DFT results

When In3TeSeS (space group Cm) (-1% biaxial strain in the (100) plane) is calculated with HSE06 (remark: doubtful: the step to a band edge, which was taken from another method's bands, may not hold here), the theoretical bandgap energy is 0.95 eV.

We ran LAK on layered perovskite Sr2RuO4 and found that its theoretical bandgap energy is 0.00 eV.

When AgAu2 (space group Immm, orthorhombic) is calculated with EAM (force field) (remark: without LO-TO splitting), the highest-frequency Γ mode without LO–TO splitting is 146 cm⁻¹.

When alpha-Zr (space group P6_3/mmc, hexagonal) (-2.4% biaxial strain in the (0001) plane) is calculated with PBEsol, the frequency of the lowest Γ-point optical mode (negative values denote imaginary frequencies) is 57.28 cm⁻¹.

When Cd2HgSTe2 (space group P3m1, trigonal) is calculated with Stillinger-Weber (force field), the elastic stiffness constant C44 is 19.75 GPa, the Poisson's ratio (Hill) is 0.305, the longitudinal sound velocity vl (polycrystalline) is 3.442 km/s, the speed of sound (shear waves, polycrystal) is 1.825 km/s and the θD^el is 194.0 K.

When Zn3HgTe4 (space group P-43m, cubic) (at 2 GPa) is calculated with PBE, the theoretical bandgap energy is 0.86 eV.

We ran PBEsol on spinel CdAl2O4 (-1.6% uniaxial strain along [001]) and found that its density is 5.192 g/cc, its mean nearest-neighbour distance is 1.955 Å, its minimum distance from O to its nearest neighbors is 1.930 Å, its distance from O to its farthest first-shell neighbor is 2.109 Å and its mean transverse normal strain is 0.645 %.

When Ba3ZnP2S (space group P4/mmm, tetragonal) (at 0.5 GPa) is calculated with PET-MAD-S 1.6 (machine-learned potential), the frequency of the lowest Γ-point optical mode (negative values denote imaginary frequencies) is 36.33 cm⁻¹.

We ran PBE+D3(BJ) on TaHfSe4 (space group P-6m2, hexagonal) and found that its E_f is -0.96 eV per atom.

When ZnSiPAs (space group R3m, rhombohedral) (-3% biaxial strain in the (0001) plane, other dimensions held) is calculated with PBE, the theoretical bandgap energy is 0.00 eV.

We ran r²SCAN on Ti3Mo3C2N4 (space group P-3m1, trigonal) (+1.2% shear strain between [11-20] and [1-100]) and found that its density of states within about 0.4 eV of the Fermi energy is 0.429 states/eV per atom, its E(ε) − E(0) is 0.752 meV/atom and its shear component of the stress tensor is 2.018 GPa.

When C2Si (space group P3m1, trigonal) (-3.6% biaxial strain in the (0001) plane) is calculated with PBE, the E(ε) − E(0) is 47.61 meV/atom and the average in-plane stress (tensile positive) is -25.07 GPa.

We ran SevenNet-l3i5 (machine-learned potential) on In2Ga2SeTe3 (space group Fmm2, orthorhombic) and found that its cell volume per atom is 30.7 Å^3/atom.

When PtAuGe2 (space group Pnnm, orthorhombic) (on the lattice of PtCuGe2) is calculated with PBEsol, the mean nearest-neighbour distance is 2.522 Å and the average nearest-neighbor distance at the 8-coordinate Au site is 2.551 Å.

When MgZnHg6SeSTe6 (space group R3m, rhombohedral) (+0.75% biaxial strain in the (0001) plane) is calculated with PBEsol, the out-of-plane strain ε⊥ for the (0001) orientation is -0.607 %.

When Cd2Sn2S3Se (space group Cm) (at 4 GPa) is calculated with PBEsol, the distance from Cd to its farthest first-shell neighbor is 2.761 Å and the relative change in volume ΔV/V0 is -5.404 %.

When a sheet of ZrCl (-0.8% biaxial strain in its plane) is calculated with r²SCAN, the E_vac − EF is 3.78 eV.

When B3NP2 (space group P3m1, trigonal) is calculated with GFN1-xTB (tight binding), the harmonic mean of the directional hole effective masses is 0.368 mₑ.

When Mg3CuO4 (space group C2/m, monoclinic) is calculated with PBE, the density of states within about 0.2 eV of the Fermi energy is 0.320 states/eV per atom, the spin polarization near the Fermi level is -99.71 % and the maximum atom-resolved spin moment is 0.591 μ_B.

We ran r²SCAN on MoReS4 (space group Pm, monoclinic) and found that its density of states within about 0.2 eV of the Fermi energy is 0.495 states/eV per atom.

We ran r²SCAN on a two-dimensional (2D) nanosheet of Ga2SeS (+0.5% biaxial strain in its plane) (remark: doubtful) and found that its electron affinity is 3.63 eV.

We ran r²SCAN on ScNbO4 (space group P-4m2, tetragonal) and found that its E_f is -3.27 eV per atom.

When CoMoSi4 (space group Cmmm, orthorhombic) is calculated with PBEsol, the E_f is -0.28 eV per atom.

We ran LDA on SbSBr (space group Pnma) and found that its electron effective mass is 0.37 mₑ.